DFT results

Crystal; Symmetry; System; Theory; Remark; Result
dissociation of adsorbed IrO(CH₂CHCH₂) into adsorbed Ir(CH₂CHCH₂) and O on Ir(211); -; -; harmonic transition-state theory on rev-vdW-DF2; "this method missed its lab check on barriers; the barrier may be too low, as DFT didn't follow the whole path"; "log10(k_f/s⁻¹) at 200 °C 8.5; log10(k_f/s⁻¹) at 300 °C 9.4; log10(k_f/s⁻¹) at 400 °C 10.0; log₁₀(k_−1/s⁻¹), reverse step, per site with θ = 1 for each reacting adsorbate, T = 300 °C 3.1"
Ti5Si3; P63/mcm; Mo migration by the vacancy mechanism, on Ti's site, paired with a vacancy of Ti; r²SCAN; not checked against measurements; vacancy–solute binding energy, positive for attraction 0.05 eV